Computed values

When gaseous SeMe(tBu) (name: (tert-butyl)(methyl)selenium) is calculated with ωB97M-V//ωB97X-D3(BJ), the Se 4p component of the MO emptied upon vertical ionization is 92 %, the H 1s component of the MO emptied upon vertical ionization is 5 % and the RMS radius of the vertically ionized orbital is 1.6 Å.